- V$_{3}$Mo intermetallic (Fm-3m), neutral vanadium vacancy (Vac$_{V}$) (next to 8 V), 32-atom host supercell: mBEEF density of states within about 0.4 eV of the Fermi energy 1.319 states/eV per atom
- Ti$_{6}$C$_{5}$O (C2/m), neutral Ti vacancy (VTi) (site 1 of 2), 36-atom host supercell: PBEsol density of states within about 0.4 eV of the Fermi energy 0.241 states/eV per atom
- 4Hb-TaS2 (P63/mmc), Zn substituting for Ta (site 2 of 2), 1 in 12: r²SCAN+D3(BJ)-ATM density of states within about 0.4 eV of the Fermi energy 0.455 states/eV per atom
- ordered Zr$_{0.375}$Ti$_{0.625}$Si (Pm), Ag incorporated on the Ti sublattice (AgTi) (site 5 of 5), doped with 10% silver: v2-sregTM density of states within about 0.4 eV of the Fermi energy 0.438 states/eV per atom